BaSi3 gate on a-ZrO2 by r2SCAN (remark: a learned potential made the glass) → separated-electrode WF 2.386 eV, unrelaxed Wad 1.526 J/m^2
cubic PdGa(100)/orthorhombic indium(I) iodide (010) interface by r2SCAN+rVV10 → d_min (film–substrate) 2.62 Å, potential step due to the interface dipole 0.68 eV
I-42d CuInSe2(110) on F-43m GaAs(110) by r2SCAN+rVV10 with dielectric-dependent hybrid r2SCAN band edges → valence band offset Ev(CuInSe2) − Ev(GaAs) -0.19 eV
NiAs on InAlP2(001) by r2SCAN with HSE06 band edges (remark: this method failed a lab check: a barrier's change between two contacts on one III–V crystal; this method failed a lab check: a barrier's change between two nitrides or other such compounds on Si or Ge) → Schottky barrier Φn 1.13 eV, Schottky barrier Φp 1.11 eV